formula  symmetry  system  method  remark  result
Pd$_{5}$Sn  Cmme, #67  -  WC  doubtful: it includes the strain energy of another functional's geometry  heat of formation -0.35 eV/atom
layered LiMoO2  R-3m  neutral Li-on-Mo antisite, 28-atom cell  GGA-PBEsol  -  density of states within about 0.4 eV of the Fermi energy 0.209 states/eV per atom
DySe (dysprosium monoselenide)  Fm-3m, #225  (001) surface plane, film 11.5 angstroms in thickness  r²SCAN  -  total magnetic moment per atom 2.20 μ_B/atom
wolframite-type scandium tantalate  P2/c, #13  Al$_\text{Sc}$ center, 1 of 4 replaced  LDA  doubtful: it includes the strain energy of another functional's geometry  ΔE$_{sub}$ 1.98 eV
Sr2Pd2Bi3  C2/m  (100) surface, 10.6 Å film  HSE  -  density of states within about 0.2 eV of the Fermi energy 0.204 states/eV per atom
Zr3PdCu2Al3  P31m  -  LDA  -  density of states within about 0.4 eV of the Fermi energy 0.579 states/eV per atom
La$_{6}$CO$_{5}$  C2/m, #12  -  MACE-MPA-0 (machine-learned potential)  -  modulus of rigidity (Hill average) 57.65 GPa; Young's modulus E in the Hill approximation 149.3 GPa; Poisson's ratio (Voigt–Reuss–Hill average) 0.295; aggregate compressional wave velocity V$_{P}$ 5.173 km s⁻¹; S-wave velocity of the polycrystalline material 2.791 km s⁻¹; Debye temperature derived from elastic moduli 358.6 K
Mg$_{2}$TaPt$_{3}$  P4/mmm, #123  (101) surface plane, film 11.1 angstroms in thickness  MACE-MPA-0 (machine-learned potential)  -  E$_{surf}$ 1.69 J/m2
Li$_{4}$NbFe$_{3}$O$_{12}$  P2, #3  Co$_\text{Fe}$ center (site 2 of 3), 1 of 6 replaced  r2SCAN+rVV10  not the ground state  calculated HOMO-LUMO energy gap ΔE$_{HL}$ 0.167 eV
CaAu7  Fm-3m  neutral Ca-on-Au antisite (next to 10 Au and 2 Ca), 32-atom cell, Ca-rich  MACE-MPA-0 (machine-learned potential)  -  defect formation energy -1.30 eV
C40 chromium disilicide  -  Y$_\text{Cr}$ center, 1 of 9 replaced  MS-B86bl  -  total spin magnetic moment of the cell 0.984 μB; largest atomic spin magnetic moment 0.228 μB
Pb4SnS4Te  R3m  (11-20) surface, 6.3 Å film  r²SCAN  doubtful: the cells may differ in a second way, such as a distortion that only some of them made, so their differences needn't come from the stated change  calculated min. direct gap 0.915 eV